Crystal; Space group; Case; Method; Remark; Result
BaSr4Ni; C2/c; -; DFT (r2SCAN); -; magnetization M 0.03 Bohr magnetons per atom
intermetallic CaNi₅; Cmcm; -; DFT (r2SCAN); -; incompressibility 109 GPa
FeSi15H14; P1; -; DFT (r2SCAN); -; incompressibility 62 GPa
Ag₂GeSeS₂; Cmc2₁; (100)-oriented surface; r2SCAN+rVV10; -; "electron affinity χ from a semilocal functional 4.84 eV; ionization energy (IE) calculated with a semilocal XC functional 5.63 eV"
NaBaScWO₆; F4̄3m; -; DFT (r2SCAN); -; volume per atom 13.1 Å^3/atom
cobalt nickel silicide CoNiSi₂; Pmn2₁; -; DFT (r2SCAN); -; "ρ 6.17 g cm⁻³; energy relative to competing phases 27 meV per atom; E_coh 5.13 eV atom⁻¹; electronic DOS g(EF) 0.27 per eV per atom"
BaMn₄FeGeP₂; P4/mmm; -; DFT (r2SCAN); the magnetic order is undecided; magnetization M 0.00 Bohr magnetons per atom
strontium bismuth iron oxide Sr₂Bi₃FeO₁₂; C2/m; -; DFT (r2SCAN); -; volume per atom 15.1 Å^3/atom
ordered HfZnGe₀.₅Si₀.₅; Pmn2₁; -; DFT (r2SCAN); -; "ρ 10.01 g cm⁻³; energy relative to competing phases 51 meV per atom; E_coh 4.50 eV atom⁻¹; electronic DOS g(EF) 0.15 per eV per atom"
Lu6Nb3C8; P1; -; DFT (r2SCAN); -; incompressibility 146 GPa
Ti2GaGe3; Pmma; (113) surface; DFT (r2SCAN); -; surface energy 1.33 J/m2
MgZnO2; I41/amd; -; DFT (r2SCAN); -; incompressibility 179 GPa
Na₃GaO₂(O₂); P1̄; -; DFT (r2SCAN); -; magnetization M 0.00 Bohr magnetons per atom
W2Ge3Si; P-4m2; -; DFT (r2SCAN); -; magnetization M 0.00 Bohr magnetons per atom
KCu3Rh6O12; P-62m; -; DFT (r2SCAN); -; "rigidity modulus 34 GPa; elastic modulus 89 GPa"
scandium nickel boride ScNi₃B₂; P6/mmm; -; DFT (r2SCAN); -; "rigidity modulus 113 GPa; elastic modulus 290 GPa"
intermetallic Pt₃SnBi₂; P6₃/mmc; neutral Pt-site vacancy (V_Pt), Pt-rich conditions; r2SCAN+rVV10; -; energy of formation 0.52 eV
RbKCuP; Pnma; -; r2SCAN+rVV10; -; formation energy -0.37 eV atom⁻¹
nickel platinum gallium sulfide Ni₈PtGa₁₈S₃₆; C2/m; -; r2SCAN+rVV10; -; "rigidity modulus 26 GPa; elastic modulus 66 GPa"
hafnium tantalum copper carbide Hf₇Ta₁₄CuC₁₄; R3̄; spin polarization neglected; DFT (r2SCAN); -; volume per atom 13.3 Å^3/atom
SiO₂ (silicon(IV) oxide); C2/m; Na interstitial defect (Naᵢ); the study of a defect (r2SCAN, against HSE06's band edges); -; "ΔHf of the defect at EF = E_VBM + Eg/2 in its most favorable growth limit -0.76 eV; Na_i formation energy (EF at midgap, elemental Na reference) -1.78 eV"
NdZnPO; R3̄m; -; DFT (r2SCAN); -; volume per atom 17.8 Å^3/atom
SrMgB₂O₅; Pbca; -; r2SCAN+U, scaled to measurement; -; Mn²⁺ luminescence energy from r2SCAN+U 1.98 eV
RhTe; P63/mmc; -; r2SCAN+rVV10; -; magnetization M 0.00 Bohr magnetons per atom
Al₃O₃(PO₄); R3m; -; DFT (r2SCAN); -; incompressibility 188 GPa
Y2Bi12HfRuO24; R-3; -; DFT (r2SCAN); -; "ρ 8.22 g cm⁻³; energy relative to competing phases 77 meV per atom; E_coh 4.62 eV atom⁻¹"
Li2MgNi2; R-3m; (01-12) surface, no spin; DFT (PBEsol); -; surface energy 0.78 J/m2
Sc₂HfWReOs₃; R3m; (112̄0)-oriented surface; DFT (r2SCAN); -; surface energy 2.77 J/m2
MoPoO₅; P1̄; -; DFT (r2SCAN); -; calculated electronic band gap 2.83 eV
Zr₃CN₂; P6₃/mmc; (101̄2)-oriented surface; DFT (r2SCAN); -; surface energy 2.13 J/m2
CuInHfS3; Cmcm; -; DFT (r2SCAN); -; incompressibility 43 GPa
intermetallic La₃Pd₃Sn₂; Cmcm; -; DFT (r2SCAN); -; volume per atom 25.1 Å^3/atom